DFT results

compound & symmetry & system & functional & remark & result \\
\hline
Ag4Cu & P4/nmm & - & HSE06 & - & average DOS within approximately ±0.2 eV of the Fermi level 0.236 states/eV per atom \\
Cd3Mg2Se3Te2 & Cm & neutral missing tellurium atom (next to 1 Cd and 3 Mg), 30-atom cell, chemical potentials of the pure elements & vdW-DF-C09 & doubtful: it includes the strain energy of another functional's geometry & ΔEf 2.7 eV \\